Q: What does transition-state theory on r²SCAN+rVV10 give for the reaction HfCp(NMe2)3 → C11H22HfN3* + H* (by C-H scission; HfCp(NMe2)3 = (cyclopentadienyl)tris(dimethylamido)hafnium) at a full inhibitor layer of butanoic acid (bound by nPrCOOH → C4H7O2* + ½ H2; 6.1 per nm²), less one molecule per cell, on bare Cu(111) (1.48 nm² cell, gas at 10 Pa) (remark: not checked against measurements; a higher saddle may lie on the way; a product has no bond to the surface, and might desorb; an unconfirmed saddle; assumes that the H is carried off; the inhibitors move aside, over an unknown barrier; with estimated vibrations)?
A: The log10 of the net rate per site in s⁻¹ at 150 °C, for this reaction in the absence of competing ones is -26.7, the log10 of the net rate per site in s⁻¹ at 250 °C, for this reaction in the absence of competing ones is -22.1 and the log10 of the net rate per site in s⁻¹ at 350 °C, for this reaction in the absence of competing ones is -18.9.

Task: estimate the optB88-vdW//r²SCAN+rVV10 result for the reaction Mo(CO)6 → Mo(CO)5* + CO* at a full inhibitor layer of thiophene (bound by thiophene → C4H3S* + ½ H2; 3.9 per nm²) on bare TiN(100) (1.78 nm² cell) (remark: not checked against measurements; from a constrained structure, not a true saddle; the inhibitors move aside, over an unknown barrier).
Answer: transition-state energy relative to the separated reactants 2.05 eV and ETS(inhibited) − ETS(uninhibited), each at its best site 2.87 eV

Task: estimate the transition-state theory on rev-vdW-DF2//r²SCAN+rVV10 result for the reaction MoF6 → MoF6* (between the inhibitors) at a full inhibitor layer of ethanol (bound by EtOH → C2H5O* + ½ H2; 6.7 per nm²) on bare W(110) (1.48 nm² cell, gas at 10 Pa) (remark: not checked against measurements; from a constrained structure, not a true saddle; the adsorbed precursor is ionized, so this holds only at about one per cell; the product can fall back, so it assumes a further step that takes 1 s; the top may be a constrained point on the way into the layer; with estimated vibrations).
Answer: log10 of the net rate per site in s⁻¹ at 250 °C, for this reaction in the absence of competing ones -3.9, log10 of the net rate per site in s⁻¹ at 400 °C, for this reaction in the absence of competing ones -3.9 and log10 of the net rate per site in s⁻¹ at 550 °C, for this reaction in the absence of competing ones -5.3

Task: estimate the optB88-vdW//r²SCAN+rVV10 result for the reaction O-H* + HfCl4 → O-HfCl3* + HCl at a full inhibitor layer of phenylphosphonic acid (bound by PhPO3H2 + OH* → PC6H5O3* + H* + H2O; 3.3 per nm²) on a-HfO₂ (6.7 OH/nm²) (1.19 nm² cell) (remark: not checked against measurements; an unconfirmed saddle; one patch of a glass that a learned potential made).
Answer: transition-state energy relative to the separated reactants -0.09 eV, Ea from the adsorbed state 1.08 eV and ETS(inhibited) − ETS(uninhibited), each at its best site 1.40 eV

Task: estimate the rev-vdW-DF2//r²SCAN+rVV10 result for H2 adsorbed on a full inhibitor layer of pivalic acid (bound by tBuCOOH → C5H9O2* + ½ H2; 3.8 per nm²) on clean (0001) surface of ruthenium (1.57 nm² cell) (remark: r2SCAN+rVV10 missed its lab check on layers' densities and losses; a bond of the adsorbed molecule is much longer than in the gas).
Answer: non-dissociative adsorption energy (negative if bound) -0.48 eV

Q: What does r²SCAN+rVV10 give for the reaction Mo(CO)6 → Mo(CO)5* + CO on (101) surface of α-cristobalite SiO₂ at a coverage of 4.9 OCH₃ nm⁻² (1.63 nm² cell)?
A: The Bader atomic charge of the O atom taking part in the reaction, at the transition state is -1.43 e, the Bader atomic charge of the Mo atom taking part in the reaction, at the transition state is 1.46 e and the Bader atomic charge of the C atom taking part in the reaction, at the transition state is 1.15 e.